[PBEsol] Nb5MoPt2 in P-4m2, No. 115: average volume per atom = 17 Å3/atom
[PBEsol] FeNi4Pt4 in I4/mmm, No. 139: average volume per atom = 13 Å3/atom
[PBEsol] Li8Be4SnGe3 in P-43m, No. 215: average volume per atom = 13 Å3/atom
[r2SCAN] Eu2Ca4Sn3Pb5 in C2: average volume per atom = 32 Å3/atom